First-principles data

the Sc-Hf-Zr compound Sc6HfZr5 [No. 12] was studied in DFT (r2SCAN), where its Fermi-level DOS projected onto Sc 3d orbitals (per eV per Sc atom) equals 1.17, its Fermi-level DOS projected onto Hf 5d orbitals (per eV per Hf atom) equals 1.45 and its Fermi-level DOS projected onto Zr 4d orbitals (per eV per Zr atom) equals 1.38.

Within DFT (r2SCAN), the Ca-Pt-Zn compound Ca3PtZn8 [No. 166] is found to have a Fermi-level DOS projected onto Ca 3d orbitals (per eV per Ca atom) of 0.56, a Fermi-level DOS projected onto Pt 5d orbitals (per eV per Pt atom) of 0.20 and a Fermi-level DOS projected onto Zn 3d orbitals (per eV per Zn atom) of 0.008.

Within DFT (r2SCAN), the yttrium iron iridium boride Y2Fe3Ir2B4 [No. 69] is found to have a Fermi-level DOS projected onto Y 4d orbitals (per eV per Y atom) of 0.14, a Fermi-level DOS projected onto Fe 3d orbitals (per eV per Fe atom) of 0.30, a Fermi-level DOS projected onto Ir 5d orbitals (per eV per Ir atom) of 0.068 and a Fermi-level DOS projected onto B 2p orbitals (per eV per B atom) of 0.051.

Within DFT (r2SCAN), the Y-Pt-Sn compound Y3Pt2Sn4 [No. 12] is found to have a Fermi-level DOS projected onto Y 4d orbitals (per eV per Y atom) of 0.55, a Fermi-level DOS projected onto Pt 5d orbitals (per eV per Pt atom) of 0.19, a Fermi-level DOS projected onto Sn 5s orbitals (per eV per Sn atom) of 0.020 and a Fermi-level DOS projected onto Sn 5p orbitals (per eV per Sn atom) of 0.34.

the Ag-Au compound Ag5Au7 [No. 12] was studied in DFT (r2SCAN), where its Fermi-level DOS projected onto Ag 4d orbitals (per eV per Ag atom) equals 0.045 and its Fermi-level DOS projected onto Au 5d orbitals (per eV per Au atom) equals 0.074.

LaCuSi3 [I4mm] was studied in DFT (r2SCAN), where its Fermi-level DOS projected onto La 5d orbitals (per eV per La atom) equals 0.44, its Fermi-level DOS projected onto La 4f orbitals (per eV per La atom) equals 0.15, its Fermi-level DOS projected onto Cu 3d orbitals (per eV per Cu atom) equals 0.13 and its Fermi-level DOS projected onto Si 3p orbitals (per eV per Si atom) equals 0.28.

the Ba-Sr-Ir compound BaSr2Ir [No. 8] was studied in r²SCAN+rVV10, where its Fermi-level DOS projected onto Ba 5d orbitals (per eV per Ba atom) equals 0.48, its Fermi-level DOS projected onto Sr 4d orbitals (per eV per Sr atom) equals 0.44 and its Fermi-level DOS projected onto Ir 5d orbitals (per eV per Ir atom) equals 0.14.

Within r²SCAN+rVV10, the Ba-Co-Ir compound Ba2CoIr [No. 160] is found to have a Fermi-level DOS projected onto Ba 5d orbitals (per eV per Ba atom) of 0.37, a Fermi-level DOS projected onto Co 3d orbitals (per eV per Co atom) of 0.48 and a Fermi-level DOS projected onto Ir 5d orbitals (per eV per Ir atom) of 0.38.